When CH3CHC(C)O(ads) → CH2CHC(C)O(ads) + H(ads) on the Mo(321) surface is calculated with harmonic transition-state theory on rev-vdW-DF2 (remark: this method missed its lab check on barriers), the log₁₀ of the forward rate constant k_f (s⁻¹) at 200 °C is 10.4, the log₁₀ of the forward rate constant k_f (s⁻¹) at 300 °C is 10.9, the log₁₀ of the forward rate constant k_f (s⁻¹) at 400 °C is 11.2 and the 300 °C reverse rate constant per site at unit coverages, log10(k/s⁻¹) is 3.5. We ran harmonic transition-state theory on RPBE//rev-vdW-DF2 on the reaction cyclo[CCH2CH2CH(O)CHCH2CH2CH]* + O* → cyclo[CCH(O)CH2CH2CCHCH2CH2]* + OH* on Ru(0001) and found that its log10(k_f/s⁻¹) at 200 °C, per site at unit coverages is -1.0, its log10(k_f/s⁻¹) at 300 °C, per site at unit coverages is 1.5, its log10(k_f/s⁻¹) at 400 °C, per site at unit coverages is 3.2 and its 300 °C reverse rate constant per site at unit coverages, log10(k/s⁻¹) is 5.8.